Computed values

r2SCAN gives a Zn atom (neighbours O at 1.99, 2.05, 2.06 and 2.07 Å; H at 1.82 Å; nearest metal Zn at 2.89 Å; 1.82 Å from the defect) at interstitial H (charge -1; as H on metal; nearest metals Zn at 1.8 Å, In at 2.0 Å, Zn at 2.8 Å, Zn at 3.0 Å and In at 3.0 Å) in In-Zn-O in the amorphous phase (In:Zn at. ratio 1:2) (remark: such values missed their lab check; a learned potential made the glass; usually not the lowest form at this charge) a quadrupole coupling C_Q of ⁶⁷Zn of 11.1 MHz and a field-gradient asymmetry η of 0.74.
r2SCAN predicts that a Zn atom (bonded to 3 O; 2.90 Å from the defect) at interstitial H (charge -1; as a hydroxyl; nearest metals Zn at 2.4 Å, Zn at 2.5 Å, Zn at 2.5 Å, Zn at 2.6 Å and Ga at 2.8 Å) in Ga-Zn-O in the amorphous phase (Ga:Zn at. ratio 1:5) (remark: such values missed their lab check; a learned potential made the glass; metals trap two of the electrons, and in HSE06 such forms are almost never as stable as charge +1; includes a lasting rearrangement of the glass) has a quadrupole coupling C_Q of ⁶⁷Zn of 53.8 MHz and a field-gradient asymmetry η of 0.09.
r2SCAN with semicore states gives a Zn atom (bonded to 4 O at 1.92 to 1.99 Å) in In-Zn-O in the amorphous phase (In:Zn at. ratio 1:5) (defect-free, quenched sample 3) (remark: such values missed their lab check; a learned potential made the glass) a quadrupole coupling C_Q of ⁶⁷Zn of -9.2 MHz.